Simulation summary

With r2SCAN with half a core hole, we obtain for an O atom (neighbours Ga at 1.85 Å (which has 4 O), Zn at 1.95 Å (5 O), Ga at 2.00 Å (5 O)) in a-InGaZnO$_{4}$ (defect-free quenched configuration #6, spectral broadening 1 eV, measured ZnO peak used as the energy calibration standard) (remark: such values missed their lab check; a learned potential made the glass) an O K-edge XANES onset energy at σ = 0.25 Mb of 531.95 eV, an E$_{centroid}$ (O K-edge XAS, 528–548 eV) of 539.15 eV, an energy position of peak 1 of 3 in the O K-edge X-ray absorption near-edge structure of 534.9 eV, an energy of the 2nd of 3 peaks in the O K-edge XANES of 539.0 eV and a hν at O K-edge XAS peak 3 of 3 of 542.9 eV. With r2SCAN ΔSCF on r2SCAN+rVV10 geometries, we obtain for an O atom (in C2H7HfO3Zn; bonded to H, Hf and Zn) of the adsorbed product of the step Hf-O-H* + ZnEt2 → Hf-O-ZnEt* + C2H6 (earlier: HfCl4 binds at O-H and loses Cl as HCl, then H2O replaces the grafted group's Cl with OH, releasing HCl (three times)) on low-cristobalite SiO$_{2}$ (101) facet terminated by single silanols at 4.9/nm² (areal coverage of 0.61 per square nanometer) (remark: not checked against measurements; the product may have lower forms) a shift in O 1s core ionisation energy relative to oxygen attached to 2 H in H$_{2}$O gas of -2.00 eV, an initial-state component of the O 1s binding energy shift with respect to O coordinated by 2 H atoms in gaseous H$_{2}$O of 0.57 eV and an O 1s final-state shift (screening part only) vs. O bonded to 2 H in H$_{2}$O(g) of -2.57 eV.